Computed values

rhombohedral Hf2CN (No. 166) by the bands' velocities (r²SCAN, with PBEsol's spin-orbit correction) → plasma energy ħω_p calculated with r2SCAN, including any SOC shift 6.93 eV
russellite BWO by HSE06 hybrid DFT → theoretical band-gap energy 3.3 eV
trigonal ZnAlAsSe (No. 164) by HSE06 with spin-orbit coupling where it matters, averaged at 300 K, over all directions → average hole effective mass (HSE06) 0.43 m₀
tetragonal beryllium arsenide (No. 122), temperature: 300, bands: hse06, carriers: electrons, doping: 19 by strained cells' stresses (r²SCAN+rVV10) → P-wave modulus (AMSET input) 170 GPa